Computed values

According to r2SCAN meta-GGA, Ni2Ir (Pnma) has an Ir-site μ_spin magnitude (incl. SOC) of 0.66 Bohr magnetons and a total spin magnetic moment with spin-orbit coupling of 2.22 μB per formula unit.
At the r2SCAN+U+rVV10 level, ordered FeI2.5Br0.5 (P1) shows a Fe-site μ_spin magnitude (incl. SOC) of 3.73 Bohr magnetons and a Br-site μ_spin magnitude (incl. SOC) of 0.15 Bohr magnetons.
According to r2SCAN+U, Cs3SrPu2Br9 (P-3m1) has a Pu-site μ_spin magnitude (incl. SOC) of 5.39 Bohr magnetons and a total spin magnetic moment with spin-orbit coupling of 11.73 μB per formula unit.
According to r2SCAN+U, K2Fe4Cm2O11 (Cmmm) has a Fe-site μ_spin magnitude (incl. SOC) of 3.63 Bohr magnetons and a magnitude of the Cm spin magnetic moment with spin-orbit coupling of 6.24 Bohr magnetons.
At the r2SCAN meta-GGA level, Cs2BiPuO6 (Fm-3m) shows a Pu-site μ_spin magnitude (incl. SOC) of 1.18 Bohr magnetons.
At the r2SCAN+rVV10 level, Cu2MnTe3 (P21/m) shows a Mn-site μ_spin magnitude (incl. SOC) of 3.88 Bohr magnetons and a total spin magnetic moment with spin-orbit coupling of 3.52 μB per formula unit.
At the r2SCAN meta-GGA level, NpNb2O8 (C2/m) shows a Np-site μ_spin magnitude (incl. SOC) of 0.77 Bohr magnetons.
According to r2SCAN meta-GGA, InHfF6 (Fm-3m) has an In-site μ_spin magnitude (incl. SOC) of 0.24 Bohr magnetons.